Calculated properties

Formula; Space group; Method; Real part ε1 of the complex permittivity for 633 nm light; ε″(633 nm)
Mg6Rh2Ag; P42/mnm; r²SCAN; -5.5; 12